DFT results

According to r2SCAN, Zr2N (space group R-3m) has a ΔE$_{f}$ of -1.34 eV/atom. According to LDA, Mg$_{4}$InSn (space group P4/mmm) (remark: doubtful: it includes the strain energy of another functional's geometry) has a ΔE$_{f}$ of -0.14 eV/atom. At the r²SCAN+SOC level, TiMoCN (space group P31m) (remark: doubtful: it includes the strain energy of another functional's geometry) shows a ΔE$_{f}$ of -0.62 eV/atom. According to r²SCAN+SOC, LaYAg$_{2}$ (space group Amm2) has a ΔE$_{f}$ of -0.27 eV/atom. According to r²SCAN+D3(BJ), NbW$_{3}$Se$_{7}$Te (space group P3m1) has a ΔE$_{f}$ of -0.62 eV/atom. At the HSE06+D3(BJ) level, SbScSeSTe (space group Cm) shows a ΔE$_{f}$ of -1.09 eV/atom. At the r2SCAN level, Hf$_{4}$PtCu (space group P4/mmm) shows a ΔE$_{f}$ of -0.46 eV/atom. At the r2SCAN level, BaSnO$_{3}$ (space group C2/m) (remark: doubtful: it includes the strain energy of another functional's geometry) shows a ΔE$_{f}$ of -2.26 eV/atom. According to HSE06, GeSi$_{5}$C$_{6}$ (space group Pmm2) has a ΔE$_{f}$ of -0.20 eV/atom. At the vdW-DF3-opt2 level, SrAl2GaSi (space group I4mm) shows a ΔE$_{f}$ of -0.34 eV/atom. At the HSE06 level, Ba$_{3}$ZnN$_{2}$O (space group P4/mmm) shows a ΔE$_{f}$ of -1.02 eV/atom. At the PBEsol level, Mg2CdZnO4 (space group P3m1) shows a ΔE$_{f}$ of -1.92 eV/atom. According to LDA, CsSr$_{2}$Nb$_{3}$O$_{10}$ (space group P4/mmm) (remark: doubtful: it includes the strain energy of another functional's geometry) has a ΔE$_{f}$ of -3.24 eV/atom. At the PBEsol level, Ta$_{2}$MoO$_{8}$ (space group Cmm2) shows a ΔE$_{f}$ of -2.54 eV/atom. According to LDA, In$_{5}$AlN$_{3}$P$_{3}$ (space group P3m1) (remark: doubtful: it includes the strain energy of another functional's geometry) has a ΔE$_{f}$ of -0.16 eV/atom. According to BEEF-vdW, Zr4Sc2C3 (space group C2/m) has a ΔE$_{f}$ of -0.61 eV/atom.